First-principles data

At the TASK level, N_Si near the SiO2/Si(001) interface (1.5 Å into Si from interface 2, site bonded to 2 O and 2 Si) (remark: one site in one model; one charge is only metastable; a nearby site is lower; a lower state of another sort isn't counted; includes a wider rearrangement of the stack; its rebonding leaves an atom further out short of a bond; the same calculation in HSE06 missed its lab check) shows a transition level above valence band of Si (-1/-2) of 3.69 eV and a transition level above valence band of Si (-1/-3) of 2.55 eV.

According to TASK, a Si dangling bond (backed by three Si, a centre of the Pb family) near the interface of HfO2/SiO2 on Si(110) (0.6 Å into the Si from interface 4, the lower (110) face of Si against SiO2) (remark: one site in one model; the same calculation in HSE06 failed its lab check) has a transition level above valence band of Si (0/-1) of 0.55 eV.

According to HISS, P_Si + H near the HfO2/Si(001) interface (d = 3.1 Å into Si, interface 1: upper Si(001)/HfO2) (remark: one site in one model; a metastable level in HSE06; its depth differs with its charge; the same calculation in HSE06 missed its lab check) has a transition level above valence band of Si (+1/0) of 0.33 eV.

According to HSE06, an O vacancy with added 2 F near the interface of Si4O5N2 on Si(001) (0.6 Å into the Si from interface 2) (remark: one site in one model; a metastable level; a nearby site is lower; a lower state of another sort isn't counted; this method missed its lab check) has a transition level above valence band of Si (+2/+1) of 0.03 eV.